## CrNbO4 (space group Pbcn), (101) facet
r2SCAN+U results
E_surf: 1.39 J/m^2

## PtAu4 (space group I4/mmm), (107) surface
DFT-r2SCAN results
E_surf: 1.08 J/m^2